[r2SCAN+rVV10] pyrite-type manganese ditelluride: maximum spin moment within an atomic sphere = 4.36 Bohr magnetons, average spin splitting within 1 eV below the valence band maximum = 0.050 eV, average spin splitting in the lowest 1 eV of unoccupied states = 0.063 eV, highest degree of spin polarisation of an electric current = 15 %, E(best non-AM order) − E(best AM order) = 0.2 meV per magnetic atom; vs measured: ordered moment = 5 μB (cubic, for Mn, 4.2 K)
[r2SCAN meta-GGA] Zr₅MnBi₃ (P6̄2m): maximum spin moment within an atomic sphere = 3.33 Bohr magnetons, E(best non-AM order) − E(best AM order) = -87 meV per magnetic atom
[r2SCAN meta-GGA] Li₂Ba₂NpS₅ (C2/m): maximum spin moment within an atomic sphere = 2.93 Bohr magnetons
[r2SCAN+U+rVV10] NiBr2 (R-3m): maximum spin moment within an atomic sphere = 1.62 Bohr magnetons; vs measured: ordered moment = 2 μB (CdCl2 type, for Ni)
[r2SCAN+rVV10] KTl₂RuCl₆ (Pmmn): maximum spin moment within an atomic sphere = 0.71 Bohr magnetons
[r2SCAN meta-GGA] NbCoRhZn (F4̄3m): maximum spin moment within an atomic sphere = 1.54 Bohr magnetons
[r2SCAN+U] K3NiOs2O9 (P-3m1): maximum spin moment within an atomic sphere = 1.76 Bohr magnetons
[r2SCAN meta-GGA] CaMnRh (P4/nmm): maximum spin moment within an atomic sphere = 3.90 Bohr magnetons
[r2SCAN meta-GGA] FeRhIr₃ (P1̄): maximum spin moment within an atomic sphere = 3.22 Bohr magnetons
[r2SCAN meta-GGA] Sc8Cu2Al (C2/m): maximum spin moment within an atomic sphere = 0.21 Bohr magnetons
[r2SCAN+U] CsUCl₅ (C2/c): maximum spin moment within an atomic sphere = 1.87 Bohr magnetons, average spin splitting within 1 eV below the valence band maximum = 0.007 eV, average spin splitting in the lowest 1 eV of unoccupied states = 0.008 eV, E(best non-AM order) − E(best AM order) = 0.0 meV per magnetic atom
[r2SCAN+U] Cs2V4O9 (I-42d): maximum spin moment within an atomic sphere = 0.68 Bohr magnetons
[r2SCAN meta-GGA] PuMn2Si2 (I4/mmm): maximum spin moment within an atomic sphere = 4.88 Bohr magnetons
[r2SCAN meta-GGA] KFeNbSe₃ (P2₁/m): maximum spin moment within an atomic sphere = 2.90 Bohr magnetons
[r2SCAN meta-GGA] L10-ordered MnGa: maximum spin moment within an atomic sphere = 3.44 Bohr magnetons
[r2SCAN meta-GGA] Zr₄Co₇Ga₆ (Im3̄m): maximum spin moment within an atomic sphere = 1.49 Bohr magnetons
[r2SCAN meta-GGA] HfZrFeSi2 (C2/m): maximum spin moment within an atomic sphere = 1.65 Bohr magnetons
[r2SCAN meta-GGA] Fe₅Ga₂Si (I4/mmm): maximum spin moment within an atomic sphere = 2.62 Bohr magnetons
[r2SCAN meta-GGA] Ni₃ZrS₃ (R3̄): maximum spin moment within an atomic sphere = 0.52 Bohr magnetons
[r2SCAN+U+rVV10] NaMnI₃ (P2₁/m): maximum spin moment within an atomic sphere = 4.61 Bohr magnetons
[r2SCAN meta-GGA] K₃LiCu₂F₉ (P3̄m1): maximum spin moment within an atomic sphere = 0.98 Bohr magnetons
[r2SCAN meta-GGA] CrRh₂Au (P4/mmm): maximum spin moment within an atomic sphere = 2.58 Bohr magnetons
[r2SCAN meta-GGA] CrRh₂Zn (Fm3̄m): maximum spin moment within an atomic sphere = 2.62 Bohr magnetons
[r2SCAN meta-GGA] HfV2Pd9 (I4/mmm): maximum spin moment within an atomic sphere = 1.63 Bohr magnetons